First-principles data

[r2SCAN meta-GGA] Ba3Zn2In4 [C2/m]: bandwidth of hyperbolic dispersion = 0.00 eV, absorptive part ε2 of the interband dielectric function averaged from 800 to 2500 nm = 34
[r2SCAN meta-GGA] Mg6PtCu5 [Cmmm]: bandwidth of hyperbolic dispersion = 0.00 eV, absorptive part ε2 of the interband dielectric function averaged from 800 to 2500 nm = 28
[r2SCAN meta-GGA] Sc5Ir4Cu [P4/mmm]: bandwidth of hyperbolic dispersion = 0.00 eV, absorptive part ε2 of the interband dielectric function averaged from 800 to 2500 nm = 49
[r2SCAN meta-GGA] LaMg4Zn [P-62m]: bandwidth of hyperbolic dispersion = 0.00 eV, absorptive part ε2 of the interband dielectric function averaged from 800 to 2500 nm = 54
[r2SCAN meta-GGA] ScRh2Zn [P4/mmm]: bandwidth of hyperbolic dispersion = 0.00 eV, absorptive part ε2 of the interband dielectric function averaged from 800 to 2500 nm = 28
[r2SCAN meta-GGA] AgSn5As4 [I4/mmm]: bandwidth of hyperbolic dispersion = 0.00 eV, absorptive part ε2 of the interband dielectric function averaged from 800 to 2500 nm = 52
[r2SCAN meta-GGA] Mg12AgIn3 [P4/mmm]: bandwidth of hyperbolic dispersion = 0.00 eV, absorptive part ε2 of the interband dielectric function averaged from 800 to 2500 nm = 60
[r2SCAN meta-GGA] BaMg2Ni [Cmcm]: bandwidth of hyperbolic dispersion = 0.00 eV, absorptive part ε2 of the interband dielectric function averaged from 800 to 2500 nm = 32